Calculated properties

Calculations on HfTi₃O₈ (space group P2/c) with HSE06 yield a magnetic moment of 0.00 μ_B/atom. Calculations on CaOsSi2 (space group P21/m) with Ziman's formula (on r2SCAN's electron-phonon coupling, with PBEsol's spin-orbit correction) yield a r2SCAN phonon-limited temperature coefficient of resistivity α at 300 K with any correction for spin-orbit coupling of 0.375 % per K. Calculations on La₃Ni₂B₂N₃ (110) (space group I4/mmm) (no spin) with r²SCAN yield a work function Φ of 2.51 eV. With r²SCAN, we obtain for HoY₇O₁₂ (space group I2₁2₁2₁) (remark: 4f moments left out) a magnetic moment of 0.00 μ_B/atom. Calculations on PbMgF₄ (space group Cmc2₁) with PBE0 yield a calculated bandgap energy of 7.03 eV. Calculations on β-FeSi₂ with r²SCAN yield a bulk modulus of 197 GPa. Measurements on it find a bulk modulus of 243.5 GPa. Calculations on SrCaMgP₂ (space group Cmc2₁) with Boltzmann equation in r2SCAN+rVV10 yield a wave-like tunneling fraction of the lattice thermal conductivity at 300 K from the Boltzmann transport equation with r2SCAN of 4.40 %, a κph anisotropy ratio (max/min, 300 K, r2SCAN-BTE) of 1.71, a smallest eigenvalue of the κL tensor at 300 K (r2SCAN-BTE) of 2.62 W/mK, a r2SCAN Boltzmann-equation mean phonon linewidth relative to frequency at 300 K of 1.58 % and a r²SCAN+rVV10 κl,avg at T = 300 K of 3.49 W/mK. With r2SCAN+U, we obtain for MnSb₄O₁₂ (space group P2) a bulk modulus of 102 GPa. Calculations on the (01-12) surface of Nb2C (space group P-3m1) with r²SCAN yield a work function Φ of 3.63 eV. Calculations on FeCo₄Ga (space group C2/m) with r²SCAN yield a largest atom-resolved magnetic moment of 3.01 μB, a μ0M of 1.68 T, a modulus of the electron spin polarization P(EF) of 57 % and a ferromagnetic stabilization energy relative to the lowest competing magnetic order of 51 meV per magnetic atom. Calculations on Sc₃VO₆ (space group R3̄) (gap: G0W0, wavelength: 193, period: 100, width: 30, height: 150) with r2SCAN+U with the gap of VASP's G0W0@r2SCAN, with independent particles yield a real part of the film's complex refractive index at 193 nm of 2.91 and a film extinction coefficient at 193 nm of 0.51. With r2SCAN+rVV10, we obtain for Cs₂BiHgBr₆ (space group Fm3̄m) a bulk modulus of 24 GPa. Calculations on Mg₂SnSiP₄ (space group I4̄) with AMSET without the carriers' screening of phonons (r2SCAN's bands fitted to HSE06's, with spin-orbit coupling) yield a polar optical phonon (POP) fraction of intrinsic hole scattering at 900 K of 82 %, a best-to-worst-axis S²σ ratio at 900 K from AMSET, at the hole concentration that maximises the best-axis S²σ of 1.3, a p-type PF_max (AMSET, best axis, 900 K) of 28.3 μW/(cm K²), a p-type conductivity at p = 10¹⁹ cm⁻³ and 900 K (AMSET) of 11 S/cm and an AMSET-calculated mobility at 900 K for a hole concentration of 10¹⁹ cm⁻³ of 7 cm²/Vs. Calculations on CsSbTeO₆ (space group Imma) with HSE06, on the structure from r2SCANh, of the electrons alone, at long wavelengths yield a HSE06 refractive index of 1.850 and a HSE06 birefringence of 0.005. With r2SCAN+U, we obtain for MnAl₂O₄ spinel (311) (space group Fd3̄m) (remark: may be polar) an E_surf of 1.78 J/m². With r²SCAN, we obtain for InAl2N3 (space group P63mc) a volume per atom of 12.1 Å3/atom. Calculations on PrRhIn (space group P6̄2m) with r²SCAN yield a formation energy from the elements of -0.78 eV atom⁻¹. Calculations on Sc₆GeS₃ (space group P2₁/m) with r²SCAN yield a ρ(300 K) for 8 nm × 8 nm wire (r2SCAN, SOC-corrected where applicable) of 163.5 μΩ·cm, a r2SCAN Drude scattering time τ of electrons at 300 K, including any SOC correction of 9.3 fs, a r2SCAN Ziman electron-phonon resistivity at 77 K, SOC-corrected where applicable of 20.31 μΩ·cm, a plasma energy ħω_p (r2SCAN) of 1.92 eV, a r2SCAN phonon-limited temperature coefficient of resistivity α at 300 K with any correction for spin-orbit coupling of 0.373 % per K and a ratio of worst-direction to best-direction resistivity in r2SCAN, after any SOC correction of 1.32. Calculations on perovskite YTiO3 (space group Pnma) with Boltzmann equation in r2SCAN+U (remark: without scattering by spins) yield a maximum-to-minimum directional phonon thermal conductivity ratio at 300 K from r²SCAN+U of 1.09, a lowest directional κL at 300 K (r²SCAN+U) of 5.83 W/mK and an average lattice thermal conductivity at 300 K from the Boltzmann transport equation with r2SCAN+U of 6.03 W/mK. Calculations on MgHgTe₂ (space group I4̄2d) (temperature: 300, mass of: Mg, mass: 200.6) with Boltzmann equation in r2SCAN, with Mg's mass set to 200.6 yield a coherence fraction κC/(κP + κC) at 300 K from r2SCAN BTE calculations with one element's mass modified of 7.22 %, a Γ_4ph/Γ_total of heat-carrying phonons at 300 K (r2SCAN, BTE, mass of one element changed) of 35.4 %, a phonon mean free path at 50% cumulative lattice thermal conductivity at 300 K (BTE, r2SCAN, one element's mass changed) of 41.4 nm, a lattice thermal conductivity along the a axis at 300 K from the Boltzmann transport equation in r2SCAN with the atomic mass of one element changed of 1.13 W/mK, a phonon thermal conductivity along the b axis at T = 300 K from r²SCAN Boltzmann transport calculations with the mass of one atomic species modified of 1.13 W/mK and a κph ∥ c (300 K, phonon BTE, DFT-r2SCAN, modified mass for one element) of 1.18 W/mK. With HSE06, on the structure from r2SCAN+U, we obtain for K2NaMnO4 (space group P21/m) an optical permittivity ε_opt of 2.68. With HSE06, we obtain for CaMgO₂ (space group P4̄m2) a calculated minimum direct band gap of 4.95 eV, a ρ_calc of 2.74 g cm⁻³ and a formation energy ΔEcp relative to the most competing phases of 237 meV per atom. With r²SCAN, we obtain for BaZn₂(PO₄)₂ (space group P2₁/c) a largest principal value of the r2SCAN BTE lattice thermal conductivity tensor at 300 K of 1.34 W/mK. With r²SCAN, we obtain for Zr₄Os₂In₅ (space group P2/m) a G-modulus of 53 GPa and a Young's modulus (Y) of 136 GPa. With HSE06, we obtain for Mg₂GaSbO₆ (space group R3) a volume per atom of 10.5 Å3/atom. With r²SCAN, we obtain for monoclinic double perovskite Sr₂CaMoO₆ a ρ_calc of 4.90 g cm⁻³, a formation energy ΔEcp relative to the most competing phases of -21 meV per atom and a crystal binding energy relative to isolated atoms of 5.77 eV atom⁻¹. With r²SCAN, we obtain for Ba₂CaWO₆ (001) (space group I4/m) an E_surf of 1.08 J/m². Calculations on HfPd₁₅Pb₄ (space group P4/mmm) with r²SCAN yield a magnetic moment of 0.00 μ_B/atom. With r²SCAN, we obtain for CaBe₂As₂ (space group P3̄m1) a ρ_calc of 3.91 g cm⁻³, a formation energy ΔEcp relative to the most competing phases of -106 meV per atom and a crystal binding energy relative to isolated atoms of 3.84 eV atom⁻¹. Calculations on La2Sn2O7 (space group Fd-3m) with HSE06 yield a calculated minimum direct band gap of 4.48 eV, a calculated band gap including spin-orbit coupling of 4.46 eV, a ρ_calc of 6.80 g cm⁻³ and a formation energy ΔEcp relative to the most competing phases of -112 meV per atom. As measured, it has an optical gap of 3.93 eV (cubic, hydrothermal powder, 13 nm crystallites, from absorption edge, UV-vis diffuse reflectance) and a band gap of 4.5 eV (pyrochlore). Calculations on Tb₂PtAl₆Si₄ (101̄4) (space group R3̄m) with r²SCAN yield a work function Φ of 4.23 eV. Calculations on Pt₆B (space group C2/c) with r²SCAN yield a formation energy from the elements of -0.10 eV atom⁻¹.